Simulation summary

CuSmSn in P6_3mc, hole transport; DFT-HSE06; thermopower at 300 K for a doping level of 1e+18 cm⁻³: -13 μV K⁻¹; thermopower at 300 K for a doping level of 1e+19 cm⁻³: -13 μV K⁻¹; thermopower at 300 K for a doping level of 1e+20 cm⁻³: -12 μV K⁻¹; thermopower at 300 K for a doping level of 1e+21 cm⁻³: 0 μV K⁻¹
osmium digermanide (OsGe2) in C2/m, hole transport; HSE06 + spin-orbit coupling; thermopower at 300 K for a doping level of 1e+18 cm⁻³: 380 μV K⁻¹; thermopower at 300 K for a doping level of 1e+19 cm⁻³: 295 μV K⁻¹; thermopower at 300 K for a doping level of 1e+20 cm⁻³: 134 μV K⁻¹; thermopower at 300 K for a doping level of 1e+21 cm⁻³: 44 μV K⁻¹
Cu2S3Ti in C2/m, electron carriers; r2SCAN + spin-orbit coupling (remark: The undoped crystal's own electrons and holes change the coefficient by 10 μV/K or more up to 10¹⁹ per cm³ at 600 K and up to 10²⁰ at 900 K, and the second set's often at heavier doping and lower temperature too. Those values, of which some even have their sign reversed, hang on the gap, and on giving electrons and holes the same relaxation time. r2SCAN usually makes a gap too narrow. HSE06 gives these bands a gap of 1.03 eV); thermopower at 300 K for a doping level of 1e+18 cm⁻³: -598 μV K⁻¹; thermopower at 300 K for a doping level of 1e+19 cm⁻³: -403 μV K⁻¹; thermopower at 300 K for a doping level of 1e+20 cm⁻³: -208 μV K⁻¹; thermopower at 300 K for a doping level of 1e+21 cm⁻³: -38 μV K⁻¹
Bi2CaO6 in P4_2/mnm, electron carriers; r2SCAN + spin-orbit coupling (remark: The undoped crystal's own electrons and holes change the coefficient by 10 μV/K or more up to 10¹⁸ per cm³ at 300 K, up to 10¹⁹ at 600 K and up to 10¹⁹ at 900 K, and the second set's often at heavier doping and lower temperature too. Those values hang on the gap, and on giving electrons and holes the same relaxation time. r2SCAN usually makes a gap too narrow. HSE06 gives these bands a gap of 0.99 eV); thermopower at 300 K for a doping level of 1e+18 cm⁻³: -213 μV K⁻¹; thermopower at 300 K for a doping level of 1e+19 cm⁻³: -142 μV K⁻¹; thermopower at 300 K for a doping level of 1e+20 cm⁻³: -41 μV K⁻¹
monoclinic hafnium molybdate in C2/c, hole transport; r2SCAN + spin-orbit coupling; thermopower at 300 K for a doping level of 1e+18 cm⁻³: 726 μV K⁻¹; thermopower at 300 K for a doping level of 1e+19 cm⁻³: 528 μV K⁻¹; thermopower at 300 K for a doping level of 1e+20 cm⁻³: 332 μV K⁻¹; thermopower at 300 K for a doping level of 1e+21 cm⁻³: 152 μV K⁻¹
Al2As2Cs2O9 in P-1, electron carriers; HSE06 + spin-orbit coupling; thermopower at 300 K for a doping level of 1e+18 cm⁻³: -395 μV K⁻¹; thermopower at 300 K for a doping level of 1e+19 cm⁻³: -205 μV K⁻¹; thermopower at 300 K for a doping level of 1e+20 cm⁻³: -64 μV K⁻¹
AuLaSeSrTe2 in Cmcm, hole transport; r2SCAN + spin-orbit coupling (remark: The undoped crystal's own electrons and holes change the coefficient by 10 μV/K or more up to 10¹⁸ per cm³ at 900 K, and the second set's often at heavier doping and lower temperature too. Those values hang on the gap, and on giving electrons and holes the same relaxation time. r2SCAN usually makes a gap too narrow. HSE06 gives these bands a gap of 1.34 eV); thermopower at 300 K for a doping level of 1e+18 cm⁻³: 423 μV K⁻¹; thermopower at 300 K for a doping level of 1e+19 cm⁻³: 240 μV K⁻¹; thermopower at 300 K for a doping level of 1e+20 cm⁻³: 114 μV K⁻¹; thermopower at 300 K for a doping level of 1e+21 cm⁻³: 32 μV K⁻¹
TlI-type thallium bromide, hole transport; r2SCAN + spin-orbit coupling; thermopower at 300 K for a doping level of 1e+18 cm⁻³: 463 μV K⁻¹; thermopower at 300 K for a doping level of 1e+19 cm⁻³: 270 μV K⁻¹; thermopower at 300 K for a doping level of 1e+20 cm⁻³: 105 μV K⁻¹; thermopower at 300 K for a doping level of 1e+21 cm⁻³: 46 μV K⁻¹